DFT results

## ordered CaZn₁.₅Cd₀.₅SeTe₂ [C2, no. 5]
vdW-DF2 results
enthalpy of formation: -0.91 eV/atom